wurtzite InSb, +3% isotropic strain within the (11-20) plane by PET-OMat-S (machine-learned potential) -> lowest ω_opt(Γ) (< 0 if imaginary) 32.56 cm⁻¹
ScBiO2S (I4mm) by GGA-PBE -> lowest ω_opt(Γ) (< 0 if imaginary) -47.49 cm⁻¹, mean clamped-ion dielectric constant 9.323, n_avg (long-wavelength limit, mean over directions) 3.053, birefringence (n_e − n_o) -0.293